Calculated properties

rev-vdW-DF2 run on ZnCl2 crystal, framework structure, space group I-42d, 2 formula units per primitive cell (remark: this method missed its lab check on differences between like compounds; melting and decomposition are ignored; this functional's sublimation energies depend on the pseudopotentials) finished: log10(p_vap/Pa) at 25 °C = -8.7, log10(p_vap/Pa) at 250 °C = 0.8, log10(p_vap/Pa) at 300 °C = 1.9, log10(p_vap/Pa) at 350 °C = 2.8, solid–vapour equilibrium temperature at 1 Torr = 584 K
r2SCAN+rVV10//rev-vdW-DF2 run on SbCl5 crystal, molecular crystal, space group C2221 (remark: the same calculation in rev-vdW-DF2 missed its lab check on differences between like compounds; melting and decomposition are ignored) finished: log10(p_vap/Pa) at -50 °C = -0.5, log10(p_vap/Pa) at 0 °C = 1.9, log10(p_vap/Pa) at 25 °C = 2.8, log10(p_vap/Pa) at 50 °C = 3.6, solid–vapour equilibrium temperature at 1 Torr = 278 K
rev-vdW-DF2 run on Mo2Cl10 crystal, molecular crystal, space group C2/m, 3 formula units per primitive cell (remark: this method missed its lab check on differences between like compounds; melting and decomposition are ignored; the crystal's vibrations may need more k-points; the crystal's electronic state is unsure; this functional's sublimation energies depend on the pseudopotentials) finished: log10(p_vap/Pa) at 25 °C = -1.6, log10(p_vap/Pa) at 50 °C = -0.3, log10(p_vap/Pa) at 100 °C = 1.8, log10(p_vap/Pa) at 150 °C = 3.3, solid–vapour equilibrium temperature at 1 Torr = 383 K